Q: What does r2SCAN give for TmCd3 in Cmcm?
A: The density of Tm d states at the Fermi level is 1.15 per eV per Tm atom.